First-principles data

Cu2InGaO4 (#51)
functional: DFT-LDA
computed band-gap energy: 0.18 eV

ZrVS4 (#187), -0.5% equibiaxial strain in (0001)
functional: HSE03
computed band-gap energy: 0.00 eV

NiSbSe4 (#10), +2.25% equibiaxial strain in (001)
functional: TPSS
computed band-gap energy: 0.00 eV

Cd2SeTe (R3m)
functional: r²SCAN
computed band-gap energy: 0.64 eV